First-principles data

C on As's site with added H near the interface of Al2O3 on As-terminated In0.5Ga0.5As(001), 3.8 Å into the In0.5Ga0.5As from interface 1, the upper As-terminated (001) face of In0.5Ga0.5As against Al2O3 by TASK (remark: one site in one model; one charge is only metastable; the same calculation in HSE06 missed its lab check) -> 0/-1 trap level above the In0.5Ga0.5As valence band edge 1.07 eV, 0/-2 trap level above the In0.5Ga0.5As valence band edge 0.94 eV